First-principles data

Si(001)–SiO$_{2}$ interface model 3, regular Si-Si bond with added F (charge 0; spin moment 1 μB; 0.5 Å into the Si from the interface; nearest its centre are Si at 0.6 Å, O at 1.2 Å and O at 1.9 Å) in a stack; PBEsol on HSE06 geometries (remark: atoms' shifts narrowly missed their lab check; one small model of the interface; the passivant doesn't stay bonded at the defect; the named bond stays whole, and another breaks); defect-induced Si 2p XPS binding energy shift in the initial-state approximation, averaged over the 2 atoms forming the lower-valued of 2 sets located 4.4 Å from the center of the defect: 0.01 eV; defect-induced initial-state Si 2p binding-energy shift for one atom 4.4 Å from the defect center (higher-valued of 2 site types at that distance): 0.06 eV; defect-induced initial-state O 1s CLS of a single atom at 5.2 Å from the centre of the defect: 0.30 eV; defect-induced initial-state O 1s CLS of a single atom at 5.3 Å from the centre of the defect: -0.13 eV; defect-induced initial-state O 1s CLS of a single atom at 5.5 Å from the centre of the defect: -0.03 eV; defect-induced initial-state Si 2p CLS of a single atom at 6.1 Å from the centre of the defect: 0.11 eV